Calculated properties

r2SCAN+rVV10 run on isolated In adatom on clean m-ZrO2(-111) finished: d_min(adatom–O) at the lowest-energy adsorption site = 2.32 Å, perpendicular height over the clean surface's highest atom, in the most favorable site = 1.18 Å, Bader charge in the most favourable adsorption site = 0.30 e, adatom local spin magnetic moment, magnitude, by Hirshfeld analysis at the energetically most favorable site = 0.38 μB